rev-vdW-DF2 run on NbSi2 in P6422, (11-21) face, outer planes as cut: NbSi/Si/Si/NbSi at depths of 0.0/0.1/1.5/1.6 Å (remark: not checked against measurements) finished: workfunction = 4.44 eV; vs observed: NbSi2 (P6222): work function 4.2 eV